pristine TiN(100) against an amorphous SiO2 surface carrying 4.1 OH groups per nm², initial uptake of MoCl5 after the inhibitor benzotriazole (100 Pa; a full layer wherever it stays), precursor at 10 Pa by transition-state theory on optB88-vdW//r2SCAN+rVV10 (no better than guessing on published processes) (remark: r2SCAN+rVV10 missed its lab check on sticking probabilities; first steps on ideal surfaces, not a film's selectivity; one patch of a glass that a learned potential made; the slab has a lower form; this approach missed its lab check on selectivity; uptake on SiO2 may be too low; uptake on TiN(100) may be too low) → log₁₀ of the uptake-rate ratio of TiN(100) to SiO2 at 250 °C -39.6, log₁₀ of the uptake-rate ratio of TiN(100) to SiO2 at 400 °C -31.1